formula	space group	method	largest local magnetic moment (spin contribution) [μB]
tetragonal NpOSe	P4/nmm	HISS	2.803
rhombohedral CdCrF6	R-3	r²SCAN	1.726